Calculated properties

AlGa2InO6 (Cm)
functional: DFT (PBEsol)
E_f: -2.09 eV per atom

AuInS2 (P3m1)
functional: DFT (PBE)
E_f: -0.25 eV per atom

GeSi2N4 (P21/m)
functional: DFT (PBE)
remark: doubtful: it includes the strain energy of another functional's geometry
E_f: -0.77 eV per atom

InGa2AlS6 (R3)
functional: DFT (PBEsol)
E_f: -0.69 eV per atom

Ge2Al2Te5 (P-3m1)
functional: PET-MAD-S 1.6 (machine-learned potential)
remark: doubtful: it includes the strain energy of another functional's geometry
E_f: -0.27 eV per atom

AlGa2In3N6 (Cm)
functional: r2SCAN meta-GGA
remark: doubtful: it includes the strain energy of another functional's geometry
E_f: -0.47 eV per atom

Cs2HgGeCl6 (Amm2)
functional: PBE+D3(BJ)
remark: doubtful: it includes the strain energy of another functional's geometry
E_f: -1.43 eV per atom

Hg3SeTe2 (C222)
functional: TPSS
remark: doubtful: it includes the strain energy of another functional's geometry
E_f: -0.07 eV per atom

Ru2TiNbO8 (P2/m)
functional: DFT (PBEsol)
E_f: -1.99 eV per atom

SbB2N3 (P3m1)
functional: WC
remark: doubtful: it includes the strain energy of another functional's geometry
E_f: 0.01 eV per atom

Ge2Sc2Te5 (P-3m1), P-3m1 site ordering, fraction of unlike pairs = 14%
functional: rev-vdW-DF2
E_f: -0.70 eV per atom

HfNbSi2 (Pmc21)
functional: r²SCAN+SOC
remark: doubtful: it includes the strain energy of another functional's geometry
E_f: -0.72 eV per atom

Sn2S3Se (P3m1)
functional: PBE+D3(BJ)
E_f: -0.48 eV per atom

Fe4DyLu (F-43m)
functional: PET-OMat-S (machine-learned potential)
E_f: -0.12 eV per atom

NiCo2HfSi4 (Pm)
functional: PET-OMat-S (machine-learned potential)
E_f: -0.41 eV per atom

BaCaHf2O6 (P4/mmm)
functional: r2SCAN meta-GGA
E_f: -3.56 eV per atom